r2SCAN gives an O atom (bonded to 1 In, 1 Ga and 1 Zn; 2.86 Å from the defect) at interstitial H (charge +1; as a hydroxyl; nearest metals Ga at 2.4 Å, In at 2.7 Å, Zn at 2.9 Å, In at 2.9 Å and Zn at 3.2 Å) in a-InGaZnO4 (low density, 4.75 g/cc) (remark: such values missed their lab check; a learned potential made the glass) a ¹⁷O quadrupolar coupling constant C_Q of 5.10 MHz and a quadrupole asymmetry parameter η of 0.36.
LAK on r2SCAN geometries gives an O atom (bonded to 2 In and 2 Zn; 3.59 Å from the defect) at interstitial H (charge +1; as a hydroxyl; nearest metals Zn at 2.3 Å, Zn at 2.6 Å, In at 2.6 Å, In at 2.6 Å and Ga at 2.8 Å) in amorphous 5:1:3 indium-gallium-zinc oxide (remark: such values missed their lab check; a learned potential made the glass) a ¹⁷O quadrupolar coupling constant C_Q of -2.18 MHz.